Simulation summary

Calculations on C28H24CoN18 in P-1, No. 2 with r²SCAN+rVV10 shifted to the HSE06 gap yield an onset of direct absorption at 1 per μm of 5.53 eV, a calculated onset above band gap of 1.21 eV, an onset of direct absorption at 10 per μm of 5.56 eV, a direct absorption at 589 nm of 0.00 per μm and an efficiency of an ideal solar cell 0.5 μm thick by direct absorption of 0.0 %.
With r²SCAN+rVV10 shifted to the HSE06 gap, we obtain for C12H8CoN8 in P-1 an onset of direct absorption at 1 per μm of 2.87 eV, a calculated onset above band gap of 0.05 eV, an onset of direct absorption at 10 per μm of 4.25 eV, a direct absorption at 589 nm of 0.00 per μm and an efficiency of an ideal solar cell 0.5 μm thick by direct absorption of 5.4 %.
With r²SCAN shifted to the HSE06 gap, we obtain for K2Zn3O4 in C2/c an onset of direct absorption at 1 per μm of 3.14 eV, a calculated onset above band gap of 0.02 eV, an onset of direct absorption at 10 per μm of 4.22 eV, a direct absorption at 589 nm of 0.00 per μm and an efficiency of an ideal solar cell 0.5 μm thick by direct absorption of 3.1 %.
With r²SCAN+rVV10 shifted to the HSE06 gap, we obtain for C9H12BNO4 in P21, No. 4 an onset of direct absorption at 1 per μm of 4.83 eV, a calculated onset above band gap of 0.08 eV, an onset of direct absorption at 10 per μm of 4.99 eV, a direct absorption at 589 nm of 0.00 per μm and an efficiency of an ideal solar cell 0.5 μm thick by direct absorption of 0.0 %.
Calculations on PbKB5O9 in P21/c, No. 14 with r²SCAN shifted to the HSE06 gap + SOC yield an onset of direct absorption at 1 per μm of 5.41 eV, a calculated onset above band gap of 0.00 eV, an onset of direct absorption at 10 per μm of 5.60 eV, a direct absorption at 589 nm of 0.00 per μm and an efficiency of an ideal solar cell 0.5 μm thick by direct absorption of 0.0 %.
Calculations on UNa2O2Cl4 in C2/m, No. 12 with r²SCAN+rVV10 shifted to the HSE06 gap yield an onset of direct absorption at 1 per μm of 4.26 eV, a calculated onset above band gap of 0.17 eV, an onset of direct absorption at 10 per μm of 4.35 eV, a direct absorption at 589 nm of 0.00 per μm and an efficiency of an ideal solar cell 0.5 μm thick by direct absorption of 0.0 %.
With r²SCAN+U shifted to the HSE06 gap, we obtain for Bi6VO16P2 in C2, No. 5 an onset of direct absorption at 1 per μm of 3.80 eV, a calculated onset above band gap of 0.21 eV, an onset of direct absorption at 10 per μm of 4.37 eV, a direct absorption at 589 nm of 0.00 per μm and an efficiency of an ideal solar cell 0.5 μm thick by direct absorption of 0.2 %.
Calculations on CsNiGaF6 in Imma with r²SCAN+U shifted to the HSE06 gap yield an onset of direct absorption at 1 per μm of 6.37 eV, a calculated onset above band gap of 0.43 eV, an onset of direct absorption at 10 per μm of 8.31 eV, a direct absorption at 589 nm of 0.00 per μm and an efficiency of an ideal solar cell 0.5 μm thick by direct absorption of 0.0 %.